Computed values

rev-vdW-DF2 predicts that Sn substituting for one Ir atom at a depth of 0.3 Å in Al/Ir-terminated IrAl(110) (remark: this method missed its lab check on pure metals) has an energy change on replacing one iridium atom with tin (source: solid α-tin, sink: solid iridium) of 0.64 eV and a ΔE_seg (this site minus the equivalent site at 4.4 Å depth) of -3.33 eV. rev-vdW-DF2 gives HCl on I/Ir(111) at an I precoverage of 5.8 atoms/nm² (slab area 1.03 × 10⁻¹⁴ cm² per cell) (remark: this method missed its lab check on clean surfaces) an adsorption energy E_ads (negative = bound) of -0.47 eV. HSE06 on r2SCAN geometries gives an O vacancy (charge +1; the missing O was bonded to 2 In and 1 Zn; nearest metals In at 1.6 Å, Zn at 2.1 Å, In at 2.5 Å, In at 2.6 Å and Zn at 2.7 Å) in amorphous In-Zn oxide (In:Zn = 5:1) (remark: not checked against measurements; a learned potential made the glass; it may ionize in a larger cell; this form is never the stable one in HSE06) an rms width of the whole ESR spectrum from In, Ga and H hyperfine coupling of 205.2 mT, a standard deviation of the full EPR spectrum due to In, Ga and H hyperfine splittings excluding the largest-contributing nucleus of 42.9 mT and a spin delocalization (participation ratio, fraction of the ~170-atom cell) of 0.062. ωB97M-V//ωB97X-D3(BJ) gives the gas-phase ion-pair formation e⁻ + Sn(acac) → Sn⁺ + acac⁻ + e⁻ (acac: acetylacetonato) (remark: not checked against measurements) an Eth (thermochemical, 0 K) of 7.87 eV. B2GP-PLYP-D3(BJ)//ωB97X-D3(BJ) predicts that the gas-phase dissociative ionization e⁻ + ZrCl3(OEt) → ZrCl2(OEt)⁺ + Cl + 2 e⁻ (remark: not checked against measurements) has an Eth (thermochemical, 0 K) of 12.06 eV. ωB97M-V/SMD//B3LYP-D4 with 12 explicit outer waters gives aqueous [Cu(CH4N2S)(H2O)3]⁺ (tetrahedral, singlet, ligand bound by 1 S; ligand, in any protonation state: thiourea) a Σq_IAO(outer H2O) of 0.23 e. harmonic transition-state theory on optB88-vdW//rev-vdW-DF2 predicts that W(CO)2* → W(CO)* + CO* on W(110) (remark: the same calculation in rev-vdW-DF2 missed its lab check on barriers) has a lg(k_fwd/s⁻¹) at 200 °C of 1.7, a lg(k_fwd/s⁻¹) at 300 °C of 3.7, a lg(k_fwd/s⁻¹) at 400 °C of 5.2 and a log10 of the reverse rate coefficient in s⁻¹ per surface site at 300 °C, for unit coverages of the reacting species of 10.2. DFT-r2SCAN gives a complex of N incorporated on the O sublattice and a missing O atom in β-Ga2O3 (lowest-energy configuration for each charge state) (remark: its two charges lie on unlike sites or axes; not checked against measurements) a charge-state transition level (−/+) referenced to the VBM of 2.25 eV, a d(ET − EV)/dp, +1/-1 level of -18 meV/GPa and a pressure coefficient of the energy separation from the (+1/-1) level up to the CBM of 64 meV/GPa. r2SCAN-D4//ωB97X-D3(BJ) gives the gas-phase dissociative electron attachment e⁻ + SnMeI → SnI + CH3⁻ (remark: not checked against measurements) an Eth (thermochemical, 0 K) of 2.22 eV. optB88-vdW//r2SCAN+rVV10 gives the reaction Ru(tmm)(CO)3 → Ru(tmm)(CO)2* + CO (Ru(tmm)(CO)3 = tricarbonyl(trimethylenemethane)ruthenium) at a full inhibitor layer of (dimethylamino)trimethylsilane (bound by SiMe3(NMe2) + H* → SiC3H9* + C2H7N; 2.0 per nm²), less one molecule per cell, on β-Si3N4(0001) with 6.0 × 10¹⁴ cm⁻² OH and 6.0 × 10¹⁴ cm⁻² NH (1.50 nm² of surface per supercell) (remark: not checked against measurements; the slab has a lower form) an energy change of reaction from isolated reactants to adsorbed products of 0.33 eV and an E(separated products) − E(separated reactants) of 0.54 eV. ωB97M-V/SMD//B3LYP-D4 with no outer waters predicts that [As(C2H4NO2)(OH)5]⁻(aq) (octahedral, singlet, ligand bound by 1 amine N; ligand, in any protonation state: glycinate) has an As charge in Knizia's intrinsic atomic orbital scheme of 2.06 e, an intrinsic atomic orbital charge on the glycinate ligand of -0.58 e, a mean partial charge per coordinated hydroxide in the intrinsic atomic orbital basis of -0.50 e and an IAO charge on the most positive H of 0.401 e. scalar-relativistic r2SCAN predicts that an isolated pair of neutral C and Sr atoms (lowest electronic state found, spin-unrestricted) has a net number of unpaired electrons at 0.125 Å of 2, a net number of unpaired electrons at 0.15 Å of 2, a net number of unpaired electrons at 0.2 Å of 2, a net number of unpaired electrons at 0.25 Å of 2, a net number of unpaired electrons at 0.3 Å of 2 and a net number of unpaired electrons at 0.35 Å of 2. DFT-r2SCAN predicts that V_O defect in the interface region of a-SiO2 on a-InGaZnO4 (d = 5.6 Å from interface 2 into a-SiO2, local coordination 2 × Si, EF = EV (a-InGaZnO4), μ ref. O2 molecule) (remark: one site in one model; not converged with the cell's size; not checked against measurements) has an E_f (q = +2) of 2.23 eV. r2SCAN-D4/SMD//B3LYP-D4 predicts that the cleavage of the Si–H bond in the Si(GeH3)2(SiH3)–H cluster model of SiGe by HF2⁻ in aqueous solution (associative pathway, 3 additional explicit waters, etchant concentration 1 mol/L) (remark: this method missed its lab check) has a free energy of the pre-reaction complex with respect to the isolated reactants at 25 °C of 31.1 kJ/mol, a G(TS1) − ΣG(isolated reactants) at 25 °C (Si–F bond formation and 2 H transfers) of 61.5 kJ/mol, a ΔG(separated reactants → intermediate adduct) at 25 °C of 57.3 kJ/mol, a ΔG(separated reactants → TS2) for Si–H bond cleavage with transfer of H at 25 °C of 77.7 kJ/mol and a ΔG of the product complex vs. separated reactants (25 °C) of -29.2 kJ/mol. DFT-r2SCAN predicts that Tc incorporated on the Si sublattice in 4H-SiC (hexagonal Si site, spin moment 1 μB in charge state 0 and 0 μB in charge state -1) (remark: this method missed its lab check) has an acceptor ionization energy (−/0) of 2.04 eV and a charge-state transition level (−/0) under the CBM of 0.57 eV. scalar-relativistic PBE0 gives an isolated pair of neutral Ag and Lu atoms (lowest electronic state found, head-on collision, by centre-of-mass energy) (remark: not checked against measurements) an apsis of the collision at 1000 eV of 0.718 angstrom and an apsis of the collision at 3000 eV of 0.530 angstrom.